DFT results

compound & space group & method & incompressibility [GPa] \\
\hline
ZrNbSi$_{2}$O$_{8}$ & No. 119 & MACE-MPA-0 (machine-learned potential) & 197 \\